DFT results

SnFeLaN (space group P4/nmm, No. 129) (opposite spins on successive (001) layers) was studied in DFT (r2SCAN), where its magnetic moment equals 0.0 μB/atom.
Within DFT (r2SCAN), CoFeLa (space group Imma, No. 74) (in the unit cell of ScFeCo) is found to have a magnetic moment of 0.8 μB/atom.
GaRuCr (space group P3m1, No. 156) was studied in r²SCAN+SOC, where its magnetic moment equals 1.0 μB/atom.
Cu4Ni3Ru (space group Cmm2, No. 35) was studied in OFR2, where its magnetic moment equals 0.2 μB/atom.
Within DFT (r2SCAN), Sr2HfIrO6 (space group C2/m) is found to have a magnetic moment of 0.1 μB/atom.
Within SCAN0, β-oxygen is found to have a magnetic moment of 1.0 μB/atom.
Within SCAN, NiCoFe6 (space group P-6m2, No. 187) is found to have a magnetic moment of 2.4 μB/atom.
Mn5Fe2Ni3 (space group P4/mmm) was studied in hybrid DFT (HSE06), where its magnetic moment equals 2.1 μB/atom.
Within DFT (r2SCAN), Rh3Ni (space group P63/mmc) is found to have a magnetic moment of 0.7 μB/atom.
CuGdO3 (space group R-3c, No. 167) was studied in hybrid DFT (HSE06), where its magnetic moment equals 1.4 μB/atom.
Within DFT (r2SCAN), Zn2Fe (space group Pnma, No. 62) is found to have a magnetic moment of 0.8 μB/atom.
Within WC, HfVS4 (space group I-4, No. 82) (FM spin arrangement) is found to have a magnetic moment of 0.2 μB/atom.
MnCoPd2Ni2 (space group P2/m) (-0.75% uniaxial strain along [010]) was studied in HISS (remark: doubtful: the cell isn't fully relaxed), where its magnetic moment equals 1.4 μB/atom.
Within DFT-PBEsol, Ni2IrV2Si4 (space group P3m1, No. 156) (ε = +2% along [0001], all other strain components zero) is found to have a magnetic moment of 0.2 μB/atom.
CaMn2P2 (space group I4/mmm) (-0.5% biaxial strain in the (001) plane) was studied in DFT-PBEsol, where its magnetic moment equals 0.4 μB/atom.
Within DFT-PBEsol, TiFe3 (space group Pm-3m) is found to have a magnetic moment of 0.9 μB/atom.